Calculated properties

compound; symmetry; system; method; result
ordered CdS₀.₅Se₀.₅(1 0 0) surface; Pmn2₁, no. 31; t_film = 4.2 Å; DFT-LDA; ionisation energy 6.1 eV
wolfram; -; slab cut parallel to the (110) plane, ~13 Å thick, outermost W replaced by Co; GGA-PBEsol; "average nearest-neighbor distance ⟨dNN⟩ 2.520 Å; distance between the outermost atomic planes 10.36 Å; first-neighbor distance from a substitutional site to the film's host atoms 2.417 Å"
ordered Hf₀.₅Ti₀.₅Si₂; Amm2, no. 38; neutral titanium-on-hafnium antisite, 30-atom supercell; rev-vdW-DF2; DOS near EF (about ±0.4 eV) 0.273 states/eV per atom
Al₆NbTi; C2/m, no. 12; germanium at the aluminum position (next to 8 Al, 1 Nb and 3 Ti), 1 in every 18 substituted; GGA-PBE; DOS near EF (about ±0.4 eV) 0.273 states/eV per atom